Computed values

When an In atom (with a share of the trapped electrons; neighbours O at 2.05, 2.12, 2.14 and 2.41 Å; nearest metal Zn at 2.90 Å; 1.98 Å from the defect) at an O vacancy (charge 0; the missing O was bonded to 1 In and 3 Zn; nearest metals Zn at 1.7 Å, Zn at 1.8 Å, In at 2.0 Å, Zn at 2.4 Å and In at 3.3 Å) in amorphous In-Zn oxide (In:Zn = 1:3) is calculated with r2SCAN (remark: a learned potential made the glass), the sphere-projected s population difference for the same atom (defective minus defect-free) is 0.05.
When O on C's site next to interstitial F in 4H-SiC (P63mc) (4H polytype, charge 0, spin 1/2, on the quasi-cubic site of C, about Cs symmetry, nucleus: Si with 3 C at 1.84 to 1.85 Å and 1 F at 1.98 Å, with the most spin) is calculated with r²SCAN on HSE06 geometries, the atomic spin population (Voronoi partitioning) is 0.314 electrons.
When Al in place of Hf paired with a vacancy of O at the 180° domain wall on (100) in polar orthorhombic (Pca21) Hf0.5Zr0.5O2 (with the tetragonal pattern reversed and the polar layers in register, cations ordered in planes that alternate along c, charge +1, defect at (0, 0, 0) and (0.25, -0.25, -0.25) of the non-polar parent's cell, 3-fold O site, one defect per 51 Å² of wall, wall moving with oxygen crossing the cation plane) is calculated with LDA on r²SCAN+rVV10 geometries (remark: not checked against measurements), the domain-wall propagation barrier in the absence of the defect, at equal wall area is 0.138 eV.
When the gas-phase reaction InH2(OiPr) → InH(OiPr) + H is calculated with a collision-limit estimate on r²SCAN-D4//PBE0-D3(BJ) (remark: not checked against measurements), the log10 of the upper limit to the high-pressure-limit rate constant (s⁻¹) at 200 °C is -14.0, the log10 of the upper limit to the high-pressure-limit rate constant (s⁻¹) at 300 °C is -8.7 and the log10 of the upper limit to the high-pressure-limit rate constant (s⁻¹) at 400 °C is -5.0.